Calculated properties

We ran DFT (PBEsol) on Ag2SiS3 [Imm2] (remark: doubtful: it relaxed to a cell whose proportions differ from the given one's by over 8%) and found that its atomic volume is 20 Å³/atom.
When CdMnP [#129] is calculated with SOGGA, the DOS near EF (about ±0.2 eV) is 0.604 states/eV per atom, the electron spin polarization in an energy window around EF is -20.71 % and the maximum spin magnetic moment on a single atom is 0.451 Bohr magnetons.